{"formula": "short-circuited W(110)/HfO2(001)/W(110) capacitor with a polar Pca2_1 film", "case": "8 cation planes thick, bcc W strained to fit the film, abrupt single-domain model, polarization counted from cubic fluorite, with 1 O added for each outermost cation at its top interface, polarized away from the top interface", "xc": "RPBE on r2SCAN+rVV10 geometries", "remark": "not checked against measurements", "change in the top electron barrier on going from the stoichiometric to the off-stoichiometric interface [eV]": 0.21}
{"formula": "orthorhombic (Pca2_1) Hf0.5Zr0.5O2(001) ferroelectric capacitor with O-terminated RuO2(100) electrodes at zero bias", "case": "8 cation planes thick, ordered alloy, rutile RuO2 strained to fit the film, abrupt single-domain model, polarization counted from cubic fluorite, with 1/2 O added and 1/2 H added for each outermost cation at its top interface, polarized toward the top interface", "xc": "RPBE on r2SCAN+rVV10 geometries", "remark": "not checked against measurements; sensitive to spin; sensitive to spin in the reference capacitor; the reference film became distorted at an interface", "change in the top electron barrier on going from the stoichiometric to the off-stoichiometric interface [eV]": 1.59}
{"formula": "short-circuited W(110)/ZrO2(001)/W(110) capacitor with a polar Pca2_1 film", "case": "8 cation planes thick, bcc W strained to fit the film, abrupt single-domain model, polarization counted from cubic fluorite, with 1/2 O removed for each outermost cation at its top interface, polarized toward the top interface", "xc": "r2SCAN+rVV10", "remark": "not checked against measurements", "change in the top electron barrier on going from the stoichiometric to the off-stoichiometric interface [eV]": -0.59}
{"formula": "short-circuited Pt/o-Hf0.5Zr0.5O2/Pt heterostructure (polar Pca2_1 phase, all layers (111)-oriented)", "case": "6 cation planes thick, ordered alloy, fcc Pt strained to fit the film, abrupt single-domain model, polarization counted from cubic fluorite, with 1/2 O removed and 1/2 N added for each outermost cation at its top interface, polarized away from the top interface", "xc": "r2SCAN+rVV10", "remark": "not checked against measurements; an electrode reconstructed in the reference capacitor", "change in the top electron barrier on going from the stoichiometric to the off-stoichiometric interface [eV]": -0.34}
{"formula": "a shorted capacitor of polar (Pca21) Hf0.5Zr0.5O2 (001) between Ti-ended TiN(111) electrodes", "case": "8 cation planes thick, ordered alloy, rock-salt TiN strained to fit the film, single domain, polarization counted from cubic fluorite, with Si in place of all the outermost cations at its top interface, polarized toward the top interface", "xc": "LDA on r2SCAN+rVV10 geometries", "remark": "not checked against measurements; an interface reacted; the reference film became distorted at an interface", "change in the top electron barrier on going from the stoichiometric to the off-stoichiometric interface [eV]": 0.00}
{"formula": "short-circuited Mo(110)/ZrO2(001)/Mo(110) capacitor with a polar Pca2_1 film", "case": "8 cation planes thick, bcc Mo strained to fit the film, abrupt single-domain model, polarization counted from cubic fluorite, with 1/2 O added for each outermost cation at its top interface, polarized away from the top interface", "xc": "TASK on r2SCAN+rVV10 geometries", "remark": "not checked against measurements", "change in the top electron barrier on going from the stoichiometric to the off-stoichiometric interface [eV]": -0.15}
{"formula": "wurtzite AlN(0001) film sandwiched between two Pt(111) electrodes under short-circuit boundary conditions", "case": "8 cation planes thick, fcc Pt strained to fit the film, abrupt single-domain model, with 1/3 N removed for each outermost cation at its top interface, polarized toward the top interface", "xc": "RPBE on r2SCAN+rVV10 geometries", "remark": "not checked against measurements; an electrode reconstructed; an electrode reconstructed in the reference capacitor", "change in the top electron barrier on going from the stoichiometric to the off-stoichiometric interface [eV]": -1.87}
{"formula": "orthorhombic (Pca2_1) Hf0.5Zr0.5O2(001) ferroelectric capacitor with Ta-terminated TaN(111) electrodes at zero bias", "case": "t = 8 cation layers, ordered alloy, B1 TaN strain-matched to the film, abrupt monodomain model, P = 0 for cubic fluorite, 1/2 excess N per outermost cation at the top interface, P pointing from bottom to top", "xc": "RPBE on r2SCAN+rVV10 geometries", "remark": "not checked against measurements; an electrode reconstructed; the film became distorted at an interface; an electrode reconstructed in the reference capacitor", "change in the top electron barrier on going from the stoichiometric to the off-stoichiometric interface [eV]": -0.84}